- surface step Al(acac)Cl2(ads) → Al(acac)Cl(ads) + Cl(ads) on RhAl(110) (Al/Rh termination), acac: acetylacetonate: rev-vdW-DF2 (remark: this method missed its lab check) activation barrier relative to the adsorbed reactant 0.38 eV, Ea,app (from the gas-phase reactant) -1.27 eV
- the reaction CHCHCH* → CHCHC* + H* on Si-terminated C54-TiSi2(111): optB88-vdW//rev-vdW-DF2 (remark: the same calculation in rev-vdW-DF2 missed its lab check) activation barrier relative to the adsorbed reactant 1.49 eV
- SiClI* → SiI* + Cl* on Si-terminated TiSi(210) (b < c < a): RPBE//rev-vdW-DF2 activation barrier relative to the adsorbed reactant 0.21 eV
- the reaction CH3CHC* → CH2CHC* + H* on Co/Si-terminated CoSi(100): r2SCAN+rVV10//rev-vdW-DF2 (remark: the same calculation in rev-vdW-DF2 missed its lab check; the slab's lower magnetic state isn't used) activation barrier relative to the adsorbed reactant 0.52 eV
- breakdown of CC(C)O already adsorbed on molybdenum (321) into CCO* and adsorbed C: r2SCAN+rVV10//rev-vdW-DF2 (remark: the same calculation in rev-vdW-DF2 missed its lab check) activation barrier relative to the adsorbed reactant 1.06 eV
- the reaction Al(CH3CH(CH2)CH3)(Me-amd)* → Al(CH3CH(CH2)CH3)* + Me-amd* on Al-terminated θ-CuAl2(001), Me-amd: N,N'-dimethylacetamidinate: optB88-vdW//rev-vdW-DF2 (remark: the same calculation in rev-vdW-DF2 missed its lab check; the saddle has no imaginary mode on a rigid slab; DFT didn't follow the whole path) activation barrier relative to the adsorbed reactant 0.80 eV
- O2_ad → 2 O_ad on W(110): r2SCAN+rVV10//rev-vdW-DF2 (remark: the same calculation in rev-vdW-DF2 missed its lab check; it probably has a faster way to split; the saddle is mainly another motion than the bond's breaking) activation barrier relative to the adsorbed reactant 0.09 eV, Ea,app (from the gas-phase reactant) -1.32 eV
- the reaction CH3CHO* → CH3CO* + H* on Ni-terminated δ-Ni2Si(100) (axes b < a < c): RPBE//rev-vdW-DF2 activation barrier relative to the adsorbed reactant 0.30 eV, Ea,app (from the gas-phase reactant) -0.03 eV
- CHCCHC* dissociation into CCHC* and CH* on Rh(111): RPBE//rev-vdW-DF2 (remark: a much lower path may exist) activation barrier relative to the adsorbed reactant 1.28 eV
- SiHCl* → SiCl* + H* on the Si-terminated Mo5Si3(110) surface: rev-vdW-DF2 (remark: this method missed its lab check) activation barrier relative to the adsorbed reactant 0.56 eV
- the reaction CCHC(C)CH(C)O* → CCHC(C)CHC* + O* on Ru(10-11): rev-vdW-DF2 (remark: this method missed its lab check) activation barrier relative to the adsorbed reactant 0.24 eV
- MoH2* → MoH* + H* on the Si-terminated Mo3Si(110) surface: optB88-vdW//rev-vdW-DF2 (remark: the same calculation in rev-vdW-DF2 missed its lab check; the top lies below the separated reactants or products) activation barrier relative to the adsorbed reactant 0.15 eV
- CH3C(a) → CH2C(a) + H(a) on NiAl(110)-Al/Ni: optB88-vdW//rev-vdW-DF2 (remark: the same calculation in rev-vdW-DF2 missed its lab check) activation barrier relative to the adsorbed reactant 0.94 eV
- the reaction Al(CH3)3F* → Al(CH3)2F* + CH3* on Al-terminated Al3Ta(110): rev-vdW-DF2 (remark: this method missed its lab check) activation barrier relative to the adsorbed reactant 0.27 eV
- CHCHC(CHC)CHCH(a) → CHCHC(CHC)CHC(a) + H(a) on the Co(0001) facet: r2SCAN+rVV10//rev-vdW-DF2 (remark: the same calculation in rev-vdW-DF2 missed its lab check; its magnetic state may differ from rev-vdW-DF2's) activation barrier relative to the adsorbed reactant 0.68 eV
- HCHO(a) → HCO(a) + H(a) on TiN(100)-N/Ti: RPBE//rev-vdW-DF2 activation barrier relative to the adsorbed reactant 1.39 eV, Ea,app (from the gas-phase reactant) 0.70 eV
- the reaction Mo(NH3)* → Mo(NH2)* + H* on Mo/N-terminated β-Mo2N(001): RPBE//rev-vdW-DF2 (remark: the barrier may be too low, as DFT didn't follow the whole path) activation barrier relative to the adsorbed reactant 0.79 eV
- *CNH2 → *NH2 + *C on RhSi(011) (MnP type, Si-terminated, cell axes b < a < c): optB88-vdW//rev-vdW-DF2 (remark: the same calculation in rev-vdW-DF2 missed its lab check) activation barrier relative to the adsorbed reactant 1.39 eV
- CCHCO(a) → CCHC(a) + O(a) on the Ir(211) facet: optB88-vdW//rev-vdW-DF2 (remark: the same calculation in rev-vdW-DF2 missed its lab check) activation barrier relative to the adsorbed reactant 1.70 eV
- surface reaction CH3CH2CHC_ads → CH3CHCHC_ads + H_ads on NiSi(010) terminated by both Ni and Si atoms (axis convention b < a < c): rev-vdW-DF2 (remark: this method missed its lab check) activation barrier relative to the adsorbed reactant 0.78 eV
- the reaction Al(N(CH3)2)(Cp)* → Al(N(CH3)2)* + (Cp)* on Al/Ir-terminated IrAl(110): r2SCAN+rVV10//rev-vdW-DF2 (remark: the same calculation in rev-vdW-DF2 missed its lab check) activation barrier relative to the adsorbed reactant 0.52 eV
- dissociation step *AlH(CH3)Br → *AlHBr + *CH3 on the (111) facet of Al3Sc terminated by both Al and Sc: RPBE//rev-vdW-DF2 activation barrier relative to the adsorbed reactant 0.76 eV, Ea,app (from the gas-phase reactant) -0.28 eV
- Al(C2H5)Br2* → Al(C2H5)Br* + Br* on the Al-terminated Al3Ti(110) surface: RPBE//rev-vdW-DF2 activation barrier relative to the adsorbed reactant 0.09 eV, Ea,app (from the gas-phase reactant) -0.83 eV
- the reaction SiClCH3* → CH3* + SiCl* on Cu(111): r2SCAN+rVV10//rev-vdW-DF2 (remark: the same calculation in rev-vdW-DF2 missed its lab check) activation barrier relative to the adsorbed reactant 1.22 eV